Calculated properties

* FeB2 [Pnma], (100) surface, ending in 2 B over Fe: r2SCAN meta-GGA outward displacement of the outermost B atoms relative to the slab centre -0.19 Å
* Cd4TeSe3 [P-43m], Co on Cd's site, in the growth that favours it most: r2SCAN+rVV10 with HSE06 band edges formation energy with the Fermi level at midgap 0.35 eV